C56H62Ge2 [P-1] / r²SCAN+D3(BJ) / hole effective mass m_h* harmonically averaged over directions 0.859 m_0
NiMn2Fe [P2/m] / SevenNet-l3i5 (machine-learned potential) / Hill shear modulus 94.06 GPa / VRH-averaged elastic modulus E 247.1 GPa / Poisson's ratio (Voigt–Reuss–Hill average) 0.313 / v_L (polycrystal) 6.311 km/s / speed of sound (shear waves, polycrystal) 3.290 km/s / Θ_D (elastic) 497.0 K
C4H10N4Se2 [P-1], at 4 GPa / HSE06+D3 / mean atomic volume 9 Å³ per atom
Co5Hf [Cmmm] / HSEsol / D(E) averaged from about 0.2 eV below to about 0.2 eV above E_F 0.360 states/eV per atom / spin polarization near the Fermi level -55.81 % / highest spin magnetic moment among all atomic sites 1.878 μ_B
ZnMgSr4Sb4 [Cm], -1.5% biaxial strain in the (001) plane / DFT-r2SCAN / hole effective mass m_h* harmonically averaged over directions 0.312 m_0 / energy difference ΔE with respect to the unstrained lattice 3.358 meV/atom / average in-plane stress (σ_xx + σ_yy)/2 (tensile > 0) -1.064 GPa
Sn3Si2GeN8 [Cm], at 2.5 GPa / DFT-HSE06 / calculated bandgap energy 2.5 eV
ZnCoMn2C [P4/mmm] / vdW-DF2 / D(E) averaged from about 0.2 eV below to about 0.2 eV above E_F 0.867 states/eV per atom / spin polarization near the Fermi level -70.11 % / highest spin magnetic moment among all atomic sites 2.306 μ_B
CdSnMg2Se4 [C2/m] / PET-MAD-S 1.6 (machine-learned potential) / formation energy per atom -1.0 eV/atom
Ag5Cu3 [Amm2], +1.6% uniaxial strain along [010], other dimensions held / DFT-PBEsol / calculated bandgap energy 0.0 eV
HfCoGe2 [P4/nmm] / DFT-HSE06 / bulk elastic modulus 145 GPa
ZrCu3LiTe4 [P-43m] / PET-OMat-S (machine-learned potential) (remark: without LO-TO splitting) / highest-frequency Γ mode without LO–TO splitting 326 1/cm
Cs2GeCl2At2 [I4/mmm], on the lattice of Cs2SnCl2At2 / TASK / hole effective mass m_h* harmonically averaged over directions 0.930 m_0
MoTaS4 [Pmmn] / r²SCAN+D3(BJ) / formation energy per atom -1.2 eV/atom
PbMg2Se2Te [Cmc21] / LMBJ / hole effective mass m_h* harmonically averaged over directions 1.079 m_0
TaZrHfSe6 [P3m1], +1% biaxial strain in the (0001) plane / HSE06+D3(BJ) / calculated bandgap energy 0.0 eV
RhNi5MnTa [Pmmm] / MS1 / D(E) averaged from about 0.2 eV below to about 0.2 eV above E_F 0.593 states/eV per atom / spin polarization near the Fermi level -37.98 % / highest spin magnetic moment among all atomic sites 3.802 μ_B